DFT results

- Si(100)-(2×1) with F-saturated dimers (1 F on each dimer Si), one impact of a neutral 25 eV Ar atom, incident along the normal, aimed at a point 0.1 Å from the middle of the widest gap between the top atoms, on a line that passes 1.89 Å from Si 1.2 Å below the top and 0.15 Å from Si 2.5 Å below the top, slab at 0 K, depths below the host's highest atom, negative above it: r2SCAN molecular dynamics (remark: one trajectory, not a mean) distance from the projectile to its nearest atom (at 37.6 fs) 2.00 Å, distance from the projectile to its nearest atom (at 46 fs) 1.61 Å, distance from the projectile to its nearest atom (at 130.5 fs) 3.44 Å, distance from the projectile to its nearest atom (at 256.5 fs) 2.51 Å, distance from the projectile to its nearest atom (at 424.5 fs) 2.82 Å, distance from the projectile to its nearest atom (at 550.5 fs) 2.58 Å
- clean W(100) surface, one impact of a neutral 25 eV He atom, 0° off-normal, 0 K slab, initial line of flight 1.41 and 1.74 Å from two W atoms of the top layer, depth z positive into the slab from the outermost host atom: r2SCAN molecular dynamics (remark: one trajectory, not a mean) distance from the projectile to its nearest atom (at 0.4 fs) 3.52 Å, distance from the projectile to its nearest atom (at 2.3 fs) 2.93 Å, distance from the projectile to its nearest atom (at 4.1 fs) 2.38 Å, distance from the projectile to its nearest atom (at 6 fs) 1.90 Å, distance from the projectile to its nearest atom (at 8 fs) 1.55 Å, distance from the projectile to its nearest atom (at 10.1 fs) 1.47 Å